Simulation summary

formula & space group & system & experiment & method & remark & result \\
\hline
layered lithium cobalt dioxide & R-3m & - & - & DFT (PBEsol) & the highest of several in any direction & LO phonon at Γ 624 cm⁻¹ \\
defect chalcopyrite mercury selenogallate & I-4 & on the r2SCAN+rVV10 structure & smallest direct gap 1.95 eV (thiogallate, 300 K, optical) & CAM-B3LYP & - & calculated least direct gap 4.26 eV \\
tetragonal scheelite bismuth vanadium tetraoxide & - & on the r2SCAN structure & - & B3LYP & - & calculated least direct gap 3.73 eV \\
hexagonal yttrium indate (YInO3) & P6_3cm & - & - & HSE06 hybrid DFT & - & electronic permittivity 3.79 \\
hexagonal AlTi4N3 & P6_3/mmc & - & - & revPBE+D3 & the same as without the splitting, since it is a metal in revPBE+D3 & highest phonon at Γ with LO-TO splitting 642 cm⁻¹ \\
GdScS3 & Pnma & - & - & revPBE & in its own antiferromagnetic order & magnetic moment 0.00 μB/atom \\
filled skutterudite LaOs4Sb12 & - & - & - & BEEF-vdW & - & magnetic moment 0.00 μB/atom \\
B1 barium monoselenide & - & - & formation enthalpy -89 kcal/mol, or -1.93 eV/atom (298.15 K) & AM05 & - & formation energy -2.05 eV/atom \\